Within PBEsol on HSE06 geometries, the Os_Ga defect in gallium nitride GaN (charge +2, spin 1/2, about Cs symmetry, nucleus: N with 1 Os at 1.88 Å and 3 Ga at 2.02 to 2.06 Å, 1.88 Å from the atom with the most spin, mean of 2 alike) is found to have a ¹⁴N isotropic hyperfine coupling constant of -0.02 MHz, a ¹⁴N anisotropic hyperfine constant b (A∥ = a + 2b) of 3.74 MHz, an e²Qq/h (¹⁴N) of 0.60 MHz and a Voronoi atomic spin population ρ of 0.074 electrons.
The Si_B–V_N pair in h-BN (at the measured lattice, charge +1, spin 1/2, about C2 symmetry, nucleus: N with 3 B at 1.41 to 1.45 Å, 1.41 Å from the atom with the most spin, mean of 2 alike) was studied in PBEsol on HSE06 geometries, where its ¹⁴N isotropic hyperfine coupling constant equals 11.5 MHz, its ¹⁴N anisotropic hyperfine constant b (A∥ = a + 2b) equals 2.29 MHz, its e²Qq/h (¹⁴N) equals -0.35 MHz and its Voronoi atomic spin population ρ equals 0.030 electrons.
The Ca_Al–Ca_Al pair in aluminum nitride AlN (charge -1, spin 1/2, about Cs symmetry, nucleus: N with 4 Al at 1.88 to 1.91 Å, 2.89 Å from the atom with the most spin, mean of 2 alike) was studied in DD-PBE0 on HSE06 geometries, where its ¹⁴N isotropic hyperfine coupling constant equals 1.11 MHz, its ¹⁴N anisotropic hyperfine constant b (A∥ = a + 2b) equals 1.09 MHz, its e²Qq/h (¹⁴N) equals -0.31 MHz and its Voronoi atomic spin population ρ equals 0.016 electrons.
Within DFT-HSE06, the N_O–V_Al pair in theta-Al2O3 (charge +3, spin 1/2, on the Al site with 4 O at a mean 1.77 Å and the O site with 3 Al at a mean 1.83 Å, about Cs symmetry, nucleus: N with 3 O at 1.32 to 1.34 Å, part of the defect and with the most spin) is found to have a ¹⁴N isotropic hyperfine coupling constant of 124 MHz, a ¹⁴N anisotropic hyperfine constant b (A∥ = a + 2b) of 32.0 MHz, an e²Qq/h (¹⁴N) of -5.52 MHz, an EFG asymmetry parameter η of 0.04, a Voronoi atomic spin population ρ of 0.498 electrons and a s-orbital spin population in the atom's PAW sphere of 0.044 electrons.
Hf on Si's site next to Si on N's site in beta-Si3N4 (space group P63/m) (charge -2, spin 1/2, on the N site with 3 Si at a mean 1.74 Å, about C1 symmetry, nucleus: N with 3 Si at 1.74 to 1.75 Å, 2.79 Å from the atom with the most spin) was studied in DFT-HSE06, where its ¹⁴N isotropic hyperfine coupling constant equals 11.1 MHz, its ¹⁴N anisotropic hyperfine constant b (A∥ = a + 2b) equals 2.09 MHz, its e²Qq/h (¹⁴N) equals -2.38 MHz, its EFG asymmetry parameter η equals 0.11, its Voronoi atomic spin population ρ equals 0.048 electrons and its s-orbital spin population in the atom's PAW sphere equals 0.004 electrons.
Within r2SCAN on HSE06 geometries, the N_O–Na_Mg pair in magnesium oxide MgO (charge 0, spin 1, about C2v symmetry, nucleus: N with 5 Mg at 2.19 to 2.22 Å and 1 Na at 2.24 Å, part of the defect and with the most spin) (remark: in a test radical the isotropic part was over 25% off the all-electron value) is found to have a ¹⁴N isotropic hyperfine coupling constant of 31.7 MHz and a ¹⁴N anisotropic hyperfine constant b (A∥ = a + 2b) of -18.6 MHz.
The Al_Si–Al_Si pair in sinoite (Si2N2O) (charge -1, spin 1/2, about C1 symmetry, nucleus: N with 1 Si at 1.73 Å and 2 Al at 1.87 to 1.88 Å, with the most spin) was studied in PBEsol on HSE06 geometries, where its ¹⁴N isotropic hyperfine coupling constant equals 13.9 MHz, its ¹⁴N anisotropic hyperfine constant b (A∥ = a + 2b) equals 28.9 MHz, its e²Qq/h (¹⁴N) equals 3.99 MHz and its Voronoi atomic spin population ρ equals 0.637 electrons.
Within PBEsol on HSE06 geometries, the N_P–V_P pair in indium phosphide InP (charge 0, spin 1/2, about C1 symmetry, nucleus: N with 4 In at 2.22 to 2.25 Å, part of the defect, 2.25 Å from the atom with the most spin) (remark: this charge is never the stable one) is found to have a ¹⁴N isotropic hyperfine coupling constant of 48.0 MHz, a ¹⁴N anisotropic hyperfine constant b (A∥ = a + 2b) of 2.84 MHz, an e²Qq/h (¹⁴N) of -0.41 MHz and a Voronoi atomic spin population ρ of 0.087 electrons.
N on C's site next to S on C's site in C (space group Fd-3m) (charge +2, spin 1/2, about C3v symmetry, nucleus: N with 3 C at 1.49 Å and 1 S at 1.98 Å, part of the defect and with the most spin) was studied in DD-PBE0 on HSE06 geometries, where its ¹⁴N isotropic hyperfine coupling constant equals 93.3 MHz, its ¹⁴N anisotropic hyperfine constant b (A∥ = a + 2b) equals 28.0 MHz, its e²Qq/h (¹⁴N) equals -2.46 MHz and its Voronoi atomic spin population ρ equals 0.442 electrons.
The N_O–Si_Zr pair in monoclinic ZrO2 (charge +2, spin 1/2, on the O site with 3 Zr at a mean 2.09 Å, about C1 symmetry, nucleus: N with 1 O at 1.36 Å, 1 Si at 1.84 Å and 1 Zr at 2.24 Å, part of the defect and with the most spin) was studied in DFT-HSE06, where its ¹⁴N isotropic hyperfine coupling constant equals 38.1 MHz, its ¹⁴N anisotropic hyperfine constant b (A∥ = a + 2b) equals 40.7 MHz, its Voronoi atomic spin population ρ equals 0.741 electrons, its s-orbital spin population in the atom's PAW sphere equals 0.023 electrons and its p-projected spin magnetization within the atom's PAW sphere equals 0.518 electrons.
Within DFT-HSE06, the N_O–Zr_Hf pair in polar orthorhombic HfO2 (space group Pca21, no. 29) (charge 0, spin 1/2, on the O site with 3 Hf at a mean 2.10 Å, about C1 symmetry, nucleus: N with 2 Hf at 2.10 to 2.18 Å and 1 Zr at 2.19 Å, part of the defect and with the most spin) (remark: the electron may be partly the host's own) is found to have a ¹⁴N isotropic hyperfine coupling constant of 18.6 MHz, a ¹⁴N anisotropic hyperfine constant b (A∥ = a + 2b) of 37.0 MHz, an e²Qq/h (¹⁴N) of 6.08 MHz, an EFG asymmetry parameter η of 0.15, a Voronoi atomic spin population ρ of 0.842 electrons and a s-orbital spin population in the atom's PAW sphere of 0.017 electrons.